{"compound": "rhombohedral CaHfN2 (10-10) surface", "space_group": "R-3m", "system": "film 9.4 angstroms in thickness", "method": "PBEsol", "workfunction [eV]": 3.82}
{"compound": "trigonal Al3N2As", "space_group": "P3m1", "system": "neutral interstitial Al (Al_i), 48-site supercell, all Δμ = 0 relative to the elemental phases", "method": "r2SCAN+SOC", "remark": "doubtful: it includes the strain energy of another functional's geometry", "formation enthalpy [eV]": 2.87}
{"compound": "wurtzite InAs", "space_group": "P63mc", "system": "Al dopant on an In site (Al_In), dopant: Al, 5.56%", "method": "HSE06", "lattice parameter a [Å]": 4.294, "length of lattice vector c [Å]": 7.046, "avg. dopant–NN distance (4 neighbors) [Å]": 2.494, "atomic volume change ΔΩ/Ω0 [%]": -1.280}
{"compound": "rhombohedral Ba2N (10-11) surface", "space_group": "R-3m", "system": "film 10.1 angstroms in thickness", "method": "HSE06", "mean density of states in a window of roughly ±0.2 eV centred on EF [states/eV per atom]": 0.331}
{"compound": "tetragonal InSn3Se4", "space_group": "P4/mmm", "system": "neutral antisite Sn on the Se sublattice (Sn_Se) (next to 1 In and 5 Sn), 32-site supercell, all Δμ = 0 relative to the elemental phases", "method": "HSE06", "remark": "doubtful: it includes the strain energy of another functional's geometry", "formation enthalpy [eV]": 1.72}
{"compound": "orthorhombic Y3AlC3", "space_group": "Pmma", "system": "Sn dopant on an Al site (Sn_Al), 1 of 4 replaced", "method": "r2SCAN+SOC", "mean density of states in a window of roughly ±0.4 eV centred on EF [states/eV per atom]": 0.288}
{"compound": "SnGeTe2", "system": "S dopant on a Te site (S_Te) (5-fold site) in a sheet, 1 of 18 replaced", "method": "HSE06", "calculated largest energy gap near the Fermi level [eV]": 1.324, "calculated electronic gap between occupied and empty levels [eV]": 1.324}
{"compound": "trigonal Ti3Fe8Pt", "space_group": "P3m1", "system": "neutral Ti vacancy (V_Ti) (next to 12 Fe, 1 Pt and 3 Ti), 36 atoms per supercell", "method": "r2SCAN+rVV10", "remark": "doubtful", "mean density of states in a window of roughly ±0.4 eV centred on EF [states/eV per atom]": 0.721, "spin polarisation in the vicinity of the Fermi level [%]": -36.91, "net spin magnetic moment per cell [μB]": 49.41, "maximum spin magnetic moment on a single atom [μB]": 2.662}
{"compound": "Pb2HgSnTe4", "space_group": "P2/m", "method": "r²SCAN", "mean atomic volume [A^3/atom]": 32.5}
{"compound": "orthorhombic In7AlP4As4", "space_group": "Cmm2", "method": "r²SCAN", "lattice parameter a [Å]": 8.404, "lattice parameter b [Å]": 8.419, "length of lattice vector c [Å]": 11.90}
{"compound": "Mg2Zn4Se4TeS", "space_group": "Cm", "method": "PBEsol", "mean atomic volume [A^3/atom]": 24.0}
{"compound": "hexagonal BaFe2Al9", "space_group": "P6/mmm", "system": "Mn dopant on a Fe site (Mn_Fe), 1 of 4 replaced", "method": "optB86b-vdW+SOC", "mean density of states in a window of roughly ±0.4 eV centred on EF [states/eV per atom]": 0.584, "net spin magnetic moment per cell [μB]": 2.134, "maximum spin magnetic moment on a single atom [μB]": 1.325, "largest single-atom μ_orb (magnitude) [μB]": 0.023}
{"compound": "tetragonal Co5Pt4", "space_group": "I4/mmm", "method": "MACE-MPA-0 (machine-learned potential)", "elastic constant C44 [GPa]": 144.2, "Voigt-Reuss-Hill Poisson ratio ν_VRH": 0.299, "polycrystalline longitudinal sound velocity [km/s]": 5.028, "S-wave velocity of the polycrystalline material [km/s]": 2.693, "elastic Debye temperature θD [K]": 378.1}
{"compound": "orthorhombic TaNbPt2Si2", "space_group": "Pmn21", "method": "PET-OMat-S (machine-learned potential)", "GH [GPa]": 86.25, "E_Hill [GPa]": 228.3, "Γ-point frequency of the computational cell's topmost phonon branch [cm⁻¹]": 417.2, "NbPtSi–TaPtSi mixing energy (Pnma endmembers as reference) [meV per atom]": -2.528, "Voigt-Reuss-Hill Poisson ratio ν_VRH": 0.324, "polycrystalline longitudinal sound velocity [km/s]": 5.049}
{"compound": "A15 V3Ir", "system": "Au dopant on an Ir site (Au_Ir), 1 of 8 replaced", "method": "PBEsol", "mean density of states in a window of roughly ±0.4 eV centred on EF [states/eV per atom]": 0.893}
{"compound": "rhombohedral Cd4ZnO5", "space_group": "R3m", "method": "PBEsol", "GH [GPa]": 17.49, "E_Hill [GPa]": 49.79, "elastic constant C11 [GPa]": 133.1, "elastic constant C12 [GPa]": 87.39, "elastic constant C13 [GPa]": 91.58, "elastic constant C33 [GPa]": 178.1}